Calculated properties

Crystal  Symmetry  Case  Theory  Remark  Surface energy γ [J m-2]
MgCs2Br4 (1 0 0) surface  I4/mmm  film thickness 8.0 Å  SCAN+rVV10  doubtful: it includes the strain energy of another functional's geometry  0.25
TaTi2Ge6 (0 0 1) surface  C222  film thickness 20.2 Å  r2SCAN+SOC  doubtful: it includes the strain energy of another functional's geometry  1.65
Zr2Te (1 0 0) surface  C2/m  film thickness 22.8 Å  DFT-LDA  doubtful: it includes the strain energy of another functional's geometry  0.92
AlCoLa2O6 (11-20) surface  R-3  film thickness 5.4 Å  BLYP  doubtful: it includes the strain energy of another functional's geometry  0.89
CoFeLa2CGe2 (0 1 0) surface  Cm  film thickness 6.0 Å  PET-OMat-S (machine-learned potential)  -  1.39
α-PbO2-type tin dioxide (1 1 0) surface  Pbcn  film thickness 11.0 Å  DFT-LDA  doubtful: it includes the strain energy of another functional's geometry  1.58
SnZnTi2 (1 0 0) surface  I4/mmm  film thickness 8.0 Å  MS1  doubtful: it includes the strain energy of another functional's geometry  1.56
Ni2YSiP (1 0 0) surface  I4mm  film thickness 7.7 Å  HSE06 hybrid DFT  doubtful: it includes the strain energy of another functional's geometry  1.84